crystal & space group & case & theory & density of states within about 0.4 eV of the Fermi level [states/eV per atom] & spin polarisation near the Fermi level [%] & net spin moment of the cell [μB] & largest spin moment on one atom [μB] \\
\hline
Ni2Pd & No. 139 & Zn-on-Ni substitution (Zn_Ni), 1 out of 18 & DFT (r2SCAN) & 1.042 & -66.88 & 14.85 & 0.838 \\